Computed values

According to vdW-DF-cx, W₂ZnCdO₈ (space group #3) (-1% equibiaxial strain in (001)) (remark: doubtful) has an electron effective mass of 2.23 m₀.